First-principles data

| Crystal | Space group | Case | Method | Computed band gap [eV] | observed |
|---|---|---|---|---|---|
| ordered Mg0.5Cd0.5B2 | Pmma, no. 51 | - | r²SCAN+D4 | 0.0 | - |
| SnAs4Se7 | P-3m1, no. 164 | -1.2% strain applied along the [11-20] axis | B1WC | 0.7 | - |
| MgCdTe2 | Amm2 | +3% uniaxial strain along [010] | optB88-vdW | 1.2 | - |
| ordered Ge0.25Sn0.75S1.25Te0.75 | P3m1, no. 156 | - | HSE06+D3(BJ) | 0.0 | - |
| copper monotelluride | P42/mnm, no. 136 | - | HSE06 | 0.0 | - |
| CaHfN2 | Pmmn, no. 59 | - | PBEsol | 1.7 | - |
| C3H6NSb | C2/c, no. 15 | under 2 GPa pressure | LDA | 3.4 | - |
| tetragonal beta-bismuth(III) oxide | - | - | WC | 1.7 | band gap 2.58 eV (β, tetragonal) |
| Ca2TeF2 | P-3m1, no. 164 | (11-20) plane strained biaxially by -1.5%, remaining dimensions unchanged | vdW-DF2 | 1.4 | - |
| HfZr2N | Immm, no. 71 | -0.75% isotropic strain within the (001) plane | PBEsol | 0.0 | - |
| IrGa | R-3m, no. 166 | - | HSE06 | 0.0 | - |
| W3Co2Al3 | P-62m, no. 189 | -2.4% isotropic strain within the (11-20) plane | HISS | 0.0 | - |